First-principles data

ZnSnSe2 (Pm) | mBJ | calculated band-gap energy: 0.8 eV
MoNbN2 (P-6m2) | PBEsol | volume: 10 Å^3/atom